Simulation summary

Within r²SCAN, an O vacancy with added Cl near the interface of amorphous HfO2 on amorphous InGaZnO4 (0.0 Å into the amorphous HfO2 from interface 1) (remark: one site in one model; shallow levels aren't counted; includes a wider rearrangement of the stack) is found to have a stable charge across the gap of amorphous InGaZnO4 of 1 e.
Within r2SCAN on HSE06 geometries, rhodium at an interstitial site (Rhᵢ) in corundum (Al₂O₃) (charge +1, spin 1, about S6 symmetry, nucleus: Al with 6 O at 1.82 to 2.09 Å and 1 Rh at 2.24 Å, 2.24 Å from the atom with the most spin, mean of 2 alike) is found to have a quadrupole coupling eQVzz/h of ²⁷Al of -5.77 MHz and a net spin on the atom (in its Voronoi cell) of -0.011 electrons.
Within optB88-vdW//rev-vdW-DF2, the reaction Ti(CH3)2Cp2* + H* → Ti(CH3)Cp2* + CH4* on Si/Ti-terminated Ti5Si3(0001) (remark: the same calculation in rev-vdW-DF2 missed its lab check; the program warned about an electronic state) is found to have an activation barrier from the separately adsorbed reactants of 2.29 eV.
Within r2SCAN-D4//ωB97X-D3(BJ), the ligand redistribution SiH₂I₂(g) + SiCl(CH₃)₃(g) → SiHClI₂(g) + SiH(CH₃)₃(g) (remark: not checked against measurements) is found to have a reaction enthalpy at 298 K of 26.6 kJ/mol.
An H atom (of a hydroxyl; nearest O at 0.974 and 1.77 Å; its O has Zn at 1.94 Å (which has 4 O), Zn at 2.11 Å (4 O)) at interstitial H (charge -1; as a hydroxyl; nearest metals Zn at 2.4 Å, Ga at 2.6 Å, Zn at 2.6 Å, Ga at 2.6 Å and Zn at 3.0 Å) in non-crystalline Ga-Zn oxide of metal composition Ga:Zn = 1:2 was studied in r²SCAN (remark: such values missed their lab check, which had only other elements; a learned potential made the glass; metals trap two of the electrons, and in HSE06 such forms are almost never as stable as charge +1), where its quadrupole coupling C_Q of ²H equals 0.259 MHz and its field-gradient asymmetry η equals 0.05.
The reaction NH2* + H2O2 → OOH* + NH3 (surface group's replacement) on GaN(101̄0) surface with one NH₂ bonded to each topmost Ga atom and one H to each topmost N atom (0.99 nm² cell) was studied in transition-state theory on HSE06-D3(BJ)//r2SCAN+rVV10 (remark: not checked against measurements), where its log10 of the rate of crossing the barrier in s⁻¹ (from the gas at 1 Torr, per free site, 100 °C) equals -1.9, its log10 of the rate of crossing the barrier in s⁻¹ (from the gas at 1 Torr, per free site, 200 °C) equals -1.4, its log10 of the rate of crossing the barrier in s⁻¹ (from the gas at 1 Torr, per free site, 300 °C) equals -1.1, its log10 of the rate of crossing the barrier in s⁻¹ (from the gas at 1 Torr, per free site, 400 °C) equals -0.9, its log10 of the rate constant of crossing the barrier in s⁻¹ (from the adsorbed state, 100 °C) equals -0.6 and its log10 of the rate constant of crossing the barrier in s⁻¹ (from the adsorbed state, 200 °C) equals 2.1.
Within LAK on r2SCAN geometries, an O atom (bonded to 4 Zn; 2.48 Å from the defect) at an O vacancy with one H 2.2 Å away (charge -1; as H on metal; the missing O was bonded to 4 Zn; the metals nearest to the vacant site are Zn at 1.6 Å, Zn at 1.6 Å, Zn at 1.9 Å, Zn at 2.3 Å and Zn at 3.4 Å) in non-crystalline In-Zn oxide of metal composition In:Zn = 1:5 (remark: such values missed their lab check; a learned potential made the glass; it may ionize in a larger cell; metals trap two of the electrons, and in HSE06 such forms are almost never as stable as charge +1) is found to have a quadrupole coupling C_Q of ¹⁷O of -1.53 MHz.
Be-doped InAlP₂ (P-4m2, 1.4×10²¹ cm⁻³, 12.5% of In sites substituted) (ordered alloy, periodic array of neutral dopants, at the undoped r2SCAN lattice, no spin-orbit coupling) was studied in HSE06 on r2SCAN geometries (remark: not checked against measurements), where its shift of the valence band edge on doping (aligned at the host's cores) equals 0.131 eV, its spectral weight kept by the valence band edge equals 96 %, its share of the valence band edge on Be equals 1.0 %, its shift of the conduction band edge on doping (aligned at the host's cores) equals 0.107 eV, its spectral weight kept by the conduction band edge equals 98 % and its share of the conduction band edge on Be equals 2.7 %.
Ni(EtCp)2 adsorbed on Ni/Si-terminated NiSi(111) precovered with 5.2 Cl per nm² (1.54 nm² cell) was studied in rev-vdW-DF2 (remark: the layer rearranges into a higher form than its reference, and a lower one may exist; the search may have missed a lower arrangement of the layer), where its net Bader charge on the adsorbate equals -0.73 e, its work function change on adsorption equals -0.90 eV and its highest harmonic wavenumber of the adsorbate equals 3154 cm-1.
Within ωB97M-V//ωB97X-D3(BJ), the ligand redistribution MoO(CH₃)₂Cl₂(g) + Al(CH₃)₃(g) → MoO(CH₃)₃Cl(g) + Al(CH₃)₂Cl(g) (remark: not checked against measurements) is found to have a reaction enthalpy at 298 K of -58.4 kJ/mol, a Gibbs energy of reaction at 100 °C and 1 bar of -55.7 kJ/mol, a Gibbs energy of reaction at 200 °C and 1 bar of -55.5 kJ/mol, a Gibbs energy of reaction at 300 °C and 1 bar of -55.3 kJ/mol and a Gibbs energy of reaction at 400 °C and 1 bar of -55.3 kJ/mol.
the wet-etch step in which HF in water breaks the Si–Si bond of the Si(OH)₃-Si(OH)₃ model of silicon (3 further explicit waters, etchant at 1 mol/L, associative path) was studied in B3LYP-D4/C-PCM (remark: this method missed its lab check), where its Gibbs energy rise at 25 °C (between the two points that set ωB97M-V's barrier) equals 91.4 kJ/mol.
Within HSE, HfO₂ (orthorhombic, Pca21, polar) with 1.56% of the anions replaced by N and 1.56% by H (stress-free, Hf32O62NH cell, single domain, axis 1 the long one and 3 along the polarization as counted from fluorite) (remark: not checked against measurements) is found to have an elastic constant C44 of 96 GPa, an elastic constant C55 of 92 GPa and an elastic constant C66 of 132 GPa.